Simulation summary

r²SCAN+D3(BJ) predicts that a neutral missing Sc atom (site 1 of 3) in N4Sc5 (R-3m, no. 166) (supercell size: 36 atoms) has a D(E) averaged from about 0.4 eV below to about 0.4 eV above E_F of 0.247 states/eV per atom. r2SCAN meta-GGA predicts that a neutral missing Mg atom (next to 8 Mg and 4 Sc) in Mg5Sc4 (I4/mmm, no. 139) (supercell size: 27 atoms) (remark: doubtful: the average over energy may be far from the value at the Fermi level itself, and can even change the other way) has a D(E) averaged from about 0.4 eV below to about 0.4 eV above E_F of 0.891 states/eV per atom. rev-vdW-DF2 predicts that neutral Al on the As site in AlAs2Ti6 (P31m, no. 157) (supercell size: 27 atoms) has a D(E) averaged from about 0.4 eV below to about 0.4 eV above E_F of 0.826 states/eV per atom. GGA-PBEsol predicts that Ag substituting for Pt (next to 1 Au, 10 Pt and 1 Sn) in Pt4AuSn (P21/m) (1 in 16) has a D(E) averaged from about 0.4 eV below to about 0.4 eV above E_F of 0.510 states/eV per atom. vdW-DF-cx gives Ca3Ga4Mg2 (C2/m, no. 12) a D(E) averaged from about 0.4 eV below to about 0.4 eV above E_F of 0.471 states/eV per atom. HSE06 hybrid DFT predicts that Pt4Cu3 (R3) has a D(E) averaged from about 0.4 eV below to about 0.4 eV above E_F of 0.496 states/eV per atom. TM predicts that Au substituting for Hf (4-fold site) in Hf3Si2 (P4/mbm, no. 127) (sublattice concentration 1/24) has a D(E) averaged from about 0.4 eV below to about 0.4 eV above E_F of 0.606 states/eV per atom. HSE06 hybrid DFT gives Ba substituting for Sr (18-fold site) in Ag9In2Sr3 (C2/m, no. 12) (sublattice concentration 1/6) a D(E) averaged from about 0.4 eV below to about 0.4 eV above E_F of 0.377 states/eV per atom. vdW-DF2 gives Cu11In9 (P2/m, no. 10) a D(E) averaged from about 0.4 eV below to about 0.4 eV above E_F of 0.264 states/eV per atom. r2SCAN meta-GGA predicts that a neutral H interstitial in HfSeTe (C2/m) (36-atom cell) has a D(E) averaged from about 0.4 eV below to about 0.4 eV above E_F of 0.195 states/eV per atom. HSE06 hybrid DFT gives Pd substituting for In in rock salt indium(II) telluride (sublattice concentration 1/27) a D(E) averaged from about 0.4 eV below to about 0.4 eV above E_F of 0.393 states/eV per atom. GGA-PBEsol predicts that Mn substituting for Mg in Fe4MgTi (F-43m, no. 216) (sublattice concentration 1/4) (remark: doubtful) has a D(E) averaged from about 0.4 eV below to about 0.4 eV above E_F of 0.839 states/eV per atom, a spin polarization near the Fermi level of 6.72 %, a net spin magnetic moment per cell of 25.46 μ_B and a highest spin magnetic moment among all atomic sites of 3.261 μ_B.